Simulation summary

Q: What does r²SCAN + spin-orbit coupling give for holes in Ba4Nb2TeO12 in R3m (remark: The holes are so heavy that they may hop rather than move in bands, which the calculation assumes)?
A: The highest power factor over relaxation time (300 K) is 21 ×10¹⁰ W/(m K² s), the highest power factor over relaxation time (600 K) is 25 ×10¹⁰ W/(m K² s) and the highest power factor over relaxation time (900 K) is 23 ×10¹⁰ W/(m K² s).